DFT results

adsorbed HCOOH on the iridium (211) surface already bearing 1.6 methylcyclopentadienyl groups per square nanometer (1.82 nm² cell) was studied in rev-vdW-DF2, where its net adsorbate charge (Bader partitioning of the electron density) equals -0.03 e, its change in work function due to adsorption equals -0.23 eV and its largest harmonic frequency of the adsorbed species equals 3014 cm⁻¹.

Within rev-vdW-DF2, Al(acac)Cl adsorbed on Al/Ru-terminated RuAl(110) (acac: acetylacetonate) is found to have a net adsorbate charge (Bader partitioning of the electron density) of -0.59 e, a change in work function due to adsorption of one adsorbate per 1.01 nm² of -0.18 eV and a largest harmonic frequency of the adsorbed species of 3052 cm⁻¹.

ruthenium acetylacetonate Ru(acac)3 on ruthenium (10-15) precovered with silicon at 5.9 atoms/nm² (1.69 nm² cell, acac: acetylacetonate) was studied in rev-vdW-DF2, where its net adsorbate charge (Bader partitioning of the electron density) equals -1.19 e, its change in work function due to adsorption equals -1.29 eV and its largest harmonic frequency of the adsorbed species equals 3100 cm⁻¹.

Co(iPr-amd)2 adsorbed on Co/Si-terminated CoSi(100) precovered with 3.8 I per nm² (1.56 nm² cell, iPr-amd: N,N'-diisopropylacetamidinate) was studied in rev-vdW-DF2 (remark: the search may have missed a lower arrangement of the layer), where its net adsorbate charge (Bader partitioning of the electron density) equals 0.39 e, its change in work function due to adsorption equals -1.08 eV and its largest harmonic frequency of the adsorbed species equals 3085 cm⁻¹.

ZrCp(NMe2)3 adsorbed on bare Pd(111) (coverage 0.95 per nm², intact) was studied in r2SCAN+rVV10, where its Bader net charge on the adsorbed molecule or its fragments equals 0.37 e and its adsorbate-induced work function change equals -1.97 eV.

Within rev-vdW-DF2, CH3CH(CH3)N adsorbed on the Co/Si termination of CoSi2(110) is found to have a net adsorbate charge (Bader partitioning of the electron density) of -1.43 e, a change in work function due to adsorption of one adsorbate per 1.21 nm² of -0.42 eV and a largest harmonic frequency of the adsorbed species of 3016 cm⁻¹.

Within rev-vdW-DF2, SiH3 on Si-terminated TaSi2(10-12) with 3.9 preadsorbed N(CH3)2 per nm² (1.53 nm² cell) (remark: the surface itself rearranges; the layer rearranges into a higher form than its reference, and a lower one may exist) is found to have a net adsorbate charge (Bader partitioning of the electron density) of -0.60 e, a change in work function due to adsorption of 0.12 eV and a largest harmonic frequency of the adsorbed species of 2062 cm⁻¹.

adsorbed COOH on Mo(110) with preadsorbed CO at 7.1 per nm² (1.12 nm² cell) was studied in rev-vdW-DF2, where its net adsorbate charge (Bader partitioning of the electron density) equals -0.64 e, its change in work function due to adsorption equals -0.24 eV and its largest harmonic frequency of the adsorbed species equals 3294 cm⁻¹.

SiICH3 adsorbed on Mo/Si-terminated tetragonal MoSi2(110) was studied in rev-vdW-DF2 (remark: some starts fell apart, so it may be short-lived), where its net adsorbate charge (Bader partitioning of the electron density) equals -0.21 e, its change in work function due to adsorption of one adsorbate per 1.25 nm² equals -0.09 eV and its largest harmonic frequency of the adsorbed species equals 3032 cm⁻¹.

Within rev-vdW-DF2, CH3NCH on the Al-terminated (110) surface of D0₂₃ ZrAl3 is found to have a net adsorbate charge (Bader partitioning of the electron density) of -0.99 e, a change in work function due to adsorption of one adsorbate per 1.47 nm² of -0.45 eV and a largest harmonic frequency of the adsorbed species of 3014 cm⁻¹.

HCl adsorbed on the Si-terminated Mo3Si(110) surface pre-covered by 8.9 Cl nm⁻² (1.35 nm² cell) was studied in rev-vdW-DF2, where its net adsorbate charge (Bader partitioning of the electron density) equals -0.01 e, its change in work function due to adsorption equals 0.19 eV and its largest harmonic frequency of the adsorbed species equals 2728 cm⁻¹.

SiH3SiH2SiH2 on the Ni/Si-terminated (111) surface of NiSi at an initial Cl coverage of 6.9 atoms nm⁻² (1.16 nm² cell) was studied in rev-vdW-DF2, where its net adsorbate charge (Bader partitioning of the electron density) equals 0.09 e, its change in work function due to adsorption equals -0.39 eV and its largest harmonic frequency of the adsorbed species equals 2179 cm⁻¹.

Within r2SCAN+rVV10, CO adsorbed on a clean amorphous Al2O3 surface (coverage 0.90 per nm², intact) (remark: one small patch, and a learned potential made the glass) is found to have a Bader net charge on the adsorbed molecule or its fragments of -0.06 e and a VL shift upon adsorption of -0.53 eV.

Within rev-vdW-DF2, CH2C(C)CH adsorbate on Al/Cu-terminated θ-phase CuAl2(101) is found to have a net adsorbate charge (Bader partitioning of the electron density) of -3.15 e, a change in work function due to adsorption of one adsorbate per 1.41 nm² of -0.18 eV and a largest harmonic frequency of the adsorbed species of 3059 cm⁻¹.

Within rev-vdW-DF2, CH2NH2 surface species on a NiAl(100) slab with aluminum termination is found to have a net adsorbate charge (Bader partitioning of the electron density) of -0.84 e, a change in work function due to adsorption of one adsorbate per 1.0 nm² of -0.58 eV and a largest harmonic frequency of the adsorbed species of 3356 cm⁻¹.

atomic Al adsorbed on Al/Rh-terminated RhAl(110) precovered with 5.9 P per nm² (1.01 nm² cell) was studied in rev-vdW-DF2 (remark: the surface itself rearranges), where its net adsorbate charge (Bader partitioning of the electron density) equals 1.81 e, its change in work function due to adsorption equals -0.10 eV and its largest harmonic frequency of the adsorbed species equals 313 cm⁻¹.